DFT results

[HSE06 + one-dimensional multiphonon theory] w-AlN, substitutional Ca on the Al site adjacent to a vacancy on the N sublattice, net spin 0 μB at charge 0 and 1 μB at charge -1 (remark: from an extrapolated curve; such values missed their lab check badly, and real capture can be far faster): direct multiphonon electron capture cross-section at room temperature, charge state 0 = 4.3e-16 cm², direct multiphonon electron capture cross-section at 150 K, charge state 0 = 5.9e-16 cm², direct multiphonon electron capture cross-section at 450 K, charge state 0 = 3.5e-16 cm², C_n (300 K, direct multiphonon capture, defect charge q = 0 before capture) = 9.1e-09 cm³/s, local Arrhenius activation energy of the electron-capture cross-section σ_n at about 300 K, trap charge 0 before capture = -0.01 eV
[HISS + one-dimensional multiphonon theory with HSE06 coupling] wurtzite GaN (No. 186), substitutional P on the N site adjacent to a F interstitial defect, net spin 0 μB at charge +3 and 1 μB at charge +2, in a metastable form at charge +3 (remark: it has rearranged away from the named sites; one charge is never the lowest (negative U); the repulsion is overstated; such values missed their lab check badly, and real capture can be far faster): hole capture cross section by direct multiphonon emission at room temperature for the defect in charge state +2 = 8.8e-20 cm²
[DD-r2SCAN + one-dimensional multiphonon theory with HSE06 coupling] monoclinic HfO₂, vacancy on the Hf sublattice adjacent to a vacancy on the O sublattice, on the O site with 3 Hf neighbours at a mean 2.08 Å, net spin 2 μB at charge +2 and 1 μB at charge +1 (remark: the host also self-traps holes; from an extrapolated curve; such values missed their lab check badly, and real capture can be far faster): hole capture cross section by direct multiphonon emission at room temperature for the defect in charge state +1 = 2.9e-17 cm²
[DD-r2SCAN + one-dimensional multiphonon theory with HSE06 coupling] alpha-Al₂O₃, substitutional Si on the Al site adjacent to a H interstitial defect, net spin 0 μB at charge 0 and 1 μB at charge -1 (remark: from an extrapolated curve; such values missed their lab check badly, and real capture can be far faster): direct multiphonon electron capture cross-section at room temperature, charge state 0 = 2e-14 cm²
[r2SCAN + one-dimensional multiphonon theory with HSE06 coupling] 4H-SiC (No. 186), vacancy on the Si sublattice adjacent to a H interstitial defect, on the quasi-cubic site of Si, net spin 1 μB at charge -2 and 0 μB at charge -3 (remark: the carrier changes its orbital on the way; such values missed their lab check badly, and real capture can be far faster): direct multiphonon electron capture cross-section at room temperature, charge state -2 = 1.4e-19 cm²
[HSE06 + one-dimensional multiphonon theory] diamond cubic Si (No. 227), substitutional Sb adjacent to a Si interstitial, net spin 0 μB at charge +3 and 1 μB at charge +2, in a metastable form at charge +2 (remark: the pair isn't bound at some charges; the carrier changes its orbital on the way; such values missed their lab check badly, and real capture can be far faster): hole capture cross section by direct multiphonon emission at room temperature for the defect in charge state +2 = 5.4e-18 cm², hole capture cross section by direct multiphonon emission at 150 K for the defect in charge state +2 = 1.2e-18 cm², hole capture cross section by direct multiphonon emission at 450 K for the defect in charge state +2 = 9.9e-18 cm², C_p (300 K, direct multiphonon capture, defect charge q = +2 before capture) = 8.4e-11 cm³/s, E_a of the hole-capture cross-section σ_p(T) around 300 K (initial charge state q = +2) = 0.04 eV